First-principles data

With vdW-DF, we obtain for ordered Si0.5Ge0.5S2 [I41/a, #88] a directionally averaged hole effective mass (harmonic mean) of 1.106 m₀, a Hill shear modulus of 15.79 GPa, an E_VRH of 40.19 GPa, a maximum zone-centre phonon frequency ω_max of the modelled cell of 558.9 cm^-1 and a Hill-averaged Poisson ratio of 0.272.
Calculations on a P dopant on a S site (next to 3 Cr and 1 Mg) in Mg2InCr3S8 [R-3m, #166] (1 out of 16) with r2SCAN+rVV10 (remark: not the ground state) yield a substitution energy E_sub of 2.72 eV.
With PBEsol, we obtain for Mg2La3In [P4/mmm, #123] a density of electronic states g(E) within roughly 0.2 eV on either side of the Fermi level of 1.143 states/eV per atom.
With PBEsol, we obtain for a neutral As vacancy (site 2 of 2) in Sr3Ga2As4 [C2/c, #15] (36-atom cell, chemical potentials of the pure elements) an E_f of 2.23 eV.
With PBEsol, we obtain for a neutral O vacancy (site 4 of 4) in Ba2SrTi3O9 [Cmm2, #35] (30-atom cell, chemical potentials of the pure elements) an E_f of 5.36 eV.
With PET-OMAD-S (machine-learned potential), we obtain for SrPd4Si2 [P42/mnm] a bulk modulus K of 136 GPa.
With vdW-DF3-opt2, we obtain for a Ge dopant on a Mg site in akimotoite (magnesium metasilicate) [R-3, #148] (1 out of 8) a substitution energy E_sub of 5.42 eV.
With r²SCAN, we obtain for a neutral Si-on-Ni antisite defect (next to 10 Ni and 2 Si) in Ni8Si [I4/mmm, #139] (27 atoms/cell) a mean outward NN displacement Δr around the defect of -0.014 Å and a maximum atomic displacement in the host lattice of 0.167 Å.
Calculations on a neutral N interstitial in Ti8N4O [P-4m2] (26-atom cell, from the pure elements) with PET-OMat-S (machine-learned potential) yield an E_f of -3.65 eV.
With LDA, we obtain for Ti2WRh [P4/mmm, #123] (remark: doubtful: it includes the strain energy of another functional's geometry) a formation energy of -0.47 eV atom⁻¹.
Calculations on ordered Hf0.25Zr0.25Ti0.5S2 [P-1, #2] with r2SCAN+D3(BJ) (remark: doubtful) yield a CBM effective mass of 0.63 m₀.
With PBEsol, we obtain for Mn6Co5Pt [Immm, #71] a net magnetization of 2.08 Bohr magnetons per atom.